First-principles data

Zr in P6_3/mmc, γ-line for a rigid shift of 1/3[1-100] on the (0001) plane, in-plane biaxial strain of −2% (negative = compressive) by DFT-r2SCAN (remark: not checked against measurements) -> γ_us (normal relaxation only) 329 mJ/m², normalized displacement at the GSFE curve maximum, with atoms relaxed only normal to the fault plane 0.7, maximum restoring stress, relaxation along the plane normal only 3.62 GPa, GSFE at full slip (normal relaxation only) 268 mJ/m²
TiN in Fm-3m, slip by 1/2[1-10] on (110), under 3% compressive strain along the plane's normal, counting the work against that constant stress by LDA on r2SCAN geometries (remark: not checked against measurements) -> γ_us (normal relaxation only) 2377 mJ/m²
GaAs in F-43m, γ-line for a rigid shift of 1/6[11-2] on the (111) plane, glide set, 2% biaxial tensile strain in the slip plane by DFT-r2SCAN (remark: not checked against measurements) -> γ_us (normal relaxation only) 1222 mJ/m², normalized displacement at the GSFE curve maximum, with atoms relaxed only normal to the fault plane 0.5, maximum restoring stress, relaxation along the plane normal only 16.84 GPa, GSFE at full slip (normal relaxation only) 65.1 mJ/m²
CdSe in P6_3mc, γ-line for a rigid shift of 1/3[1-100] on the (0001) plane, glide-type plane, not shuffle by LDA on r2SCAN geometries (remark: not checked against measurements) -> γ_us (normal relaxation only) 666 mJ/m², GSFE at full slip (normal relaxation only) 0.7 mJ/m²
SiC in F-43m, γ-line for a rigid shift of 1/6[11-2] on the (111) plane, glide set, 2% biaxial tensile strain in the slip plane by LDA on r2SCAN geometries (remark: not checked against measurements) -> γ_us (normal relaxation only) 2714 mJ/m², GSFE at full slip (normal relaxation only) 21.3 mJ/m²
GaP in P6_3mc, γ-line for a rigid shift of 1/3[-12-10] on the (10-10) plane, interplanar spacing 2.22 Å at the slip plane by PBEsol on r2SCAN geometries (remark: not checked against measurements) -> unstable stacking energy, atoms relaxed laterally as well as along the fault normal 1289 mJ/m²
CdS in P6_3mc, γ-line for a rigid shift of 1/3[1-100] on the (0001) plane, glide set, 2% biaxial tensile strain in the slip plane by PBEsol on r2SCAN geometries (remark: not checked against measurements) -> γ_us (normal relaxation only) 596 mJ/m², GSFE at full slip (normal relaxation only) 16.9 mJ/m²
BeTe in F-43m, γ-line for a rigid shift of 1/2[1-10] on the (110) plane by HSE06 on r2SCAN geometries (remark: not checked against measurements) -> γ_us (normal relaxation only) 1291 mJ/m²
ZnSe in F-43m, γ-line for a rigid shift of 1/2[1-10] on the (111) plane, on the shuffle plane, electron density n_e = 2×10²⁰ /cm³ (free carriers) by PBEsol on r2SCAN geometries (remark: not checked against measurements) -> γ_us (normal relaxation only) 790 mJ/m²
Os in P6_3/mmc, γ-line for a rigid shift of 1/3[-12-10] on the (10-11) plane by LDA on r2SCAN geometries (remark: not checked against measurements) -> γ_us (normal relaxation only) 2290 mJ/m²
MgO in Fm-3m, γ-line for a rigid shift of 1/6[-1-12] on the (111) plane by PBEsol on r2SCAN geometries (remark: not checked against measurements) -> γ_us (normal relaxation only) 1551 mJ/m², GSFE at full slip (normal relaxation only) 1550 mJ/m²
Ti in P63/mmc, slip by 1/3[-12-10] on (10-10), under 2% tensile biaxial strain in the plane by PBEsol on r2SCAN geometries (remark: not checked against measurements) -> γ_us (normal relaxation only) 373 mJ/m²
TiB2 in P6/mmm, slip by 1/3[11-2-3] on (01-11), between atomic planes 1.35 Å apart by DFT-r2SCAN (remark: not checked against measurements) -> γ_us (normal relaxation only) 4548 mJ/m², normalized displacement at the GSFE curve maximum, with atoms relaxed only normal to the fault plane 0.4, maximum restoring stress, relaxation along the plane normal only 47.58 GPa
AlN in P63mc, slip by 1/3[-12-10] on (10-10), between atomic planes 1.79 Å apart, with 2×10²⁰ free electrons per cm³ by DFT-r2SCAN (remark: not checked against measurements) -> γ_us (normal relaxation only) 2738 mJ/m², normalized displacement at the GSFE curve maximum, with atoms relaxed only normal to the fault plane 0.5, maximum restoring stress, relaxation along the plane normal only 28.21 GPa
ZnS in P6_3mc, γ-line for a rigid shift of 1/3[-12-10] on the (10-10) plane, cut through the narrow interlayer gap, 1.10 Å wide by HSE06 on r2SCAN geometries (remark: not checked against measurements) -> γ_us (normal relaxation only) 1153 mJ/m²
ZnTe in F-43m, γ-line for a rigid shift of 1/6[11-2] on the (111) plane, slip between the narrowly spaced planes (glide set), 10×10²⁰ valence-band holes per cubic centimetre by HSE06 on r2SCAN geometries (remark: not checked against measurements) -> γ_us (normal relaxation only) 485 mJ/m², GSFE at full slip (normal relaxation only) 13.6 mJ/m²
C in Fd-3m, γ-line for a rigid shift of 1/2[110] on the (001) plane, interplanar spacing 0.89 Å at the slip plane by LDA on r2SCAN geometries (remark: not checked against measurements) -> γ_us (normal relaxation only) 15818 mJ/m²
Si in Fd-3m, γ-line for a rigid shift of 1/2[1-10] on the (111) plane, shuffle-type slip, interplanar direction extended by 3%, energy counted with the work against the fixed normal stress by LDA on r2SCAN geometries (remark: not checked against measurements) -> γ_us (normal relaxation only) 1556 mJ/m²
RhAl in Pm-3m, γ-line for a rigid shift of 1/2[1-11] on the (110) plane, in-plane biaxial strain of −2% (negative = compressive) by LDA on r2SCAN geometries (remark: not checked against measurements; the energy rises all the way to the end) -> γ_us (normal relaxation only) 1187 mJ/m²
Pt3Ti in Pm-3m, γ-line for a rigid shift of 1/6[11-2] on the (111) plane, interplanar spacing 2.26 Å at the slip plane by RPBE on r2SCAN geometries (remark: not checked against measurements; the energy rises all the way to the end) -> γ_us (normal relaxation only) 532 mJ/m²
PdGe in Pnma, slip by [010] on (001), between atomic planes 0.98 Å apart, axes b < a < c by LDA on r2SCAN geometries (remark: not checked against measurements) -> γ_us (normal relaxation only) 1290 mJ/m²
MoSi2 in I4/mmm, [100](011) slip, glide-plane interlayer distance 0.98 Å, biaxially compressed by 2% parallel to the slip plane by DFT-r2SCAN (remark: not checked against measurements) -> γ_us (normal relaxation only) 2188 mJ/m², normalized displacement at the GSFE curve maximum, with atoms relaxed only normal to the fault plane 0.5, maximum restoring stress, relaxation along the plane normal only 24.78 GPa
WSi2 in I4/mmm, γ-line for a rigid shift of 1/2[1-11] on the (110) plane, glide-plane interlayer distance 2.29 Å, biaxially compressed by 2% parallel to the slip plane by RPBE on r2SCAN geometries (remark: not checked against measurements) -> unstable stacking energy, atoms relaxed laterally as well as along the fault normal 1986 mJ/m²
BN in F-43m, γ-line for a rigid shift of 1/6[11-2] on the (111) plane, slip between the narrowly spaced planes (glide set), biaxial in-plane strain of −2% by LDA on r2SCAN geometries (remark: not checked against measurements) -> γ_us (normal relaxation only) 4338 mJ/m², GSFE at full slip (normal relaxation only) 132 mJ/m²
Cu3Pd in Pm-3m, γ-line for a rigid shift of 1/2[110] on the (001) plane, interplanar spacing 1.84 Å at the slip plane by LDA on r2SCAN geometries (remark: not checked against measurements) -> γ_us (normal relaxation only) 927 mJ/m², GSFE at full slip (normal relaxation only) -47.0 mJ/m²
Rh in Fm-3m, slip by 1/2[1-10] on (110) by DFT-r2SCAN (remark: not checked against measurements) -> γ_us (normal relaxation only) 1107 mJ/m², normalized displacement at the GSFE curve maximum, with atoms relaxed only normal to the fault plane 0.5, maximum restoring stress, relaxation along the plane normal only 16.26 GPa
CoSi2 in Fm-3m, [100](001) slip, interplanar spacing 1.33 Å at the slip plane by RPBE on r2SCAN geometries (remark: not checked against measurements) -> unstable stacking energy, atoms relaxed laterally as well as along the fault normal 1680 mJ/m²
Ga2O3 in R-3c, γ-line for a rigid shift of 1/3[20-2-1] on the (01-12) plane, interplanar spacing 1.43 Å at the slip plane by LDA on r2SCAN geometries (remark: not checked against measurements; the true top may lie between two points) -> unstable stacking energy, atoms relaxed laterally as well as along the fault normal 4032 mJ/m²
BAs in F-43m, γ-line for a rigid shift of 1/2[1-10] on the (111) plane, glide-type plane, not shuffle by PBEsol on r2SCAN geometries (remark: not checked against measurements) -> γ_us (normal relaxation only) 5990 mJ/m²
Mg in P63/mmc, slip by 1/3[-12-10] on (10-11) by DFT-r2SCAN (remark: not checked against measurements) -> unstable stacking energy, atoms relaxed laterally as well as along the fault normal 351 mJ/m², position of the unstable stacking fault as a fraction of the slip vector (normal and lateral relaxation) 0.5
InAs in F-43m, γ-line for a rigid shift of 1/2[1-10] on the (111) plane, on the shuffle plane, electron density n_e = 2×10²⁰ /cm³ (free carriers) by HSE06 on r2SCAN geometries (remark: not checked against measurements; the cell has little or no gap) -> unstable stacking energy, atoms relaxed laterally as well as along the fault normal 792 mJ/m²
CuZn in Pm-3m, γ-line for a rigid shift of 1/2[11-1] on the (112) plane by RPBE on r2SCAN geometries (remark: not checked against measurements) -> γ_us (normal relaxation only) 366 mJ/m², GSFE at full slip (normal relaxation only) 111 mJ/m²